Compound; Space group; System; Theory; Remark; Result
magnesium oxide; -; manganese on the magnesium site, net magnetization 3 μB (q = +2), 4 μB (q = +1); r2SCAN + one-dimensional multiphonon theory with HSE06 coupling; "the carrier changes its orbital on the way; from an extrapolated curve; other routes probably dominate; such values missed their lab check badly, and real capture can be far faster"; electron capture cross section by direct multiphonon emission at 300 K for the defect in charge state +2 1.9e-22 cm²
gallium nitride; -; complex of iron on the gallium site and indium on the gallium site, total spin moment of 5 μB in the 0 charge state and 4 μB in the -1 charge state, with a metastable structure in the -1 charge state; DD-r2SCAN + one-dimensional multiphonon theory with HSE06 coupling; such values missed their lab check badly, and real capture can be far faster; electron capture cross section by direct multiphonon emission at 300 K for the defect in charge state 0 3e-17 cm²
bixbyite In2O3; Ia-3; Ti on In's site next to a vacancy of In, on the In site with 6 O neighbours at a mean 2.18 Å and the In site with 6 O neighbours at a mean 2.19 Å, net spin 1 μB at charge -1 and 0 μB at charge -2, in a metastable form at charge -1; HSE06 + one-dimensional multiphonon theory; "one charge is never the lowest (negative U); the carrier changes its orbital on the way; such values missed their lab check badly, and real capture can be far faster"; "electron capture cross section by direct multiphonon emission at 300 K for the defect in charge state -1 2.1e-17 cm²; electron capture cross section by direct multiphonon emission at 150 K for the defect in charge state -1 1e-17 cm²; electron capture cross section by direct multiphonon emission at 450 K for the defect in charge state -1 2.6e-17 cm²; Cn (300 K, direct multiphonon capture, defect charge q = -1 before capture) 5.2e-10 cm³/s; Ea of the electron capture cross section around 300 K, defect initially in charge state -1 0.02 eV"
quartz (silica); P3₂21, no. 154; complex of hafnium on the silicon site and sodium at an interstitial site, net magnetization 1 μB (q = 0), 0 μB (q = -1); HSE06 + one-dimensional multiphonon theory; "one charge is never the lowest (negative U); a lower electronic state was found; one vibration describes it poorly; such values missed their lab check badly, and real capture can be far faster"; "electron capture cross section by direct multiphonon emission at 300 K for the defect in charge state 0 1.3e-22 cm²; electron capture cross section by direct multiphonon emission at 450 K for the defect in charge state 0 8.3e-20 cm²; Cn (300 K, direct multiphonon capture, defect charge q = 0 before capture) 2.2e-15 cm³/s; Ea of the electron capture cross section around 300 K, defect initially in charge state 0 0.50 eV"
4H-SiC; P63mc; B on C's site next to Mg on Si's site, on the quasi-cubic site of C and the quasi-cubic site of Si, net spin 1 μB at charge -2 and 0 μB at charge -3; DD-r2SCAN + one-dimensional multiphonon theory with HSE06 coupling; "the pair isn't bound at some charges; such values missed their lab check badly, and real capture can be far faster"; electron capture cross section by direct multiphonon emission at 300 K for the defect in charge state -2 1.2e-19 cm²
InGaZnO4; P2/m; N on O's site next to a vacancy of Zn, with its cations ordered, on the O site with 2 Ga + 2 Zn neighbours at a mean 1.99 Å, net spin 1 μB at charge +2 and 2 μB at charge +1, in a metastable form at charge +2; r2SCAN + one-dimensional multiphonon theory with HSE06 coupling; "the same atoms are lower as another defect; such values missed their lab check badly, and real capture can be far faster"; direct multiphonon hole capture cross-section at 300 K, charge state +1 9.6e-21 cm²
monoclinic ZrO2; P21/c; La on Zr's site, net spin 1 μB at charge 0 and 0 μB at charge -1; r2SCAN + one-dimensional multiphonon theory with HSE06 coupling; "the same atoms are lower as another defect; the host also self-traps holes; from an extrapolated curve; such values missed their lab check badly, and real capture can be far faster"; direct multiphonon hole capture cross-section at 300 K, charge state -1 1.3e-15 cm²
rutile titanium dioxide; -; technetium on the titanium site, net magnetization 1 μB (q = +2), 2 μB (q = +1); HSE06 + one-dimensional multiphonon theory; "depends on the cell's size; from an extrapolated curve; other routes probably dominate; such values missed their lab check badly, and real capture can be far faster"; "electron capture cross section by direct multiphonon emission at 300 K for the defect in charge state +2 1.5e-22 cm²; electron capture cross section by direct multiphonon emission at 150 K for the defect in charge state +2 9e-23 cm²; electron capture cross section by direct multiphonon emission at 450 K for the defect in charge state +2 3.6e-22 cm²; Cn (300 K, direct multiphonon capture, defect charge q = +2 before capture) 1.9e-15 cm³/s; Ea of the electron capture cross section around 300 K, defect initially in charge state +2 0.04 eV"
zinc oxide; -; iridium on the zinc site, net magnetization 0 μB (q = +3), 1 μB (q = +2); DD-r2SCAN + one-dimensional multiphonon theory with HSE06 coupling; "from an extrapolated curve; other routes probably dominate; such values missed their lab check badly, and real capture can be far faster"; electron capture cross section by direct multiphonon emission at 300 K for the defect in charge state +3 2.2e-18 cm²
monoclinic gallium(III) oxide; -; complex of lithium on the gallium site and a vacant oxygen site, CN(Ga site) = 4 O at 1.84 Å on average, CN(O site) = 3 Ga at 1.91 Å on average, total moment 1 μ_B in the +1 charge state and 0 μ_B in the 0 charge state; HISS + one-dimensional multiphonon theory with HSE06 coupling; "the host also self-traps holes; from an extrapolated curve; such values missed their lab check badly, and real capture can be far faster"; direct multiphonon hole capture cross-section at 300 K, charge state 0 8.6e-15 cm²
sinoite (disilicon dinitride oxide); -; phosphorus on the silicon site, net magnetization 0 μB (q = +1), 1 μB (q = 0); HSE06 + one-dimensional multiphonon theory; "one charge is never the lowest (negative U); such values missed their lab check badly, and real capture can be far faster"; "direct multiphonon hole capture cross-section at 300 K, charge state 0 1.8e-22 cm²; direct multiphonon hole capture cross-section at 150 K, charge state 0 3.8e-23 cm²; direct multiphonon hole capture cross-section at 450 K, charge state 0 1.5e-21 cm²; hole capture coefficient Cp at 300 K by direct multiphonon capture, initial charge state 0 1.4e-15 cm³/s; Ea(σp) near 300 K, q = 0 before capture 0.11 eV"
ferroelectric orthorhombic hafnia; -; tungsten on the hafnium site, net magnetization 2 μB (q = 0), 3 μB (q = -1); r2SCAN + one-dimensional multiphonon theory with HSE06 coupling; "from an extrapolated curve; such values missed their lab check badly, and real capture can be far faster"; electron capture cross section by direct multiphonon emission at 300 K for the defect in charge state 0 1.8e-15 cm²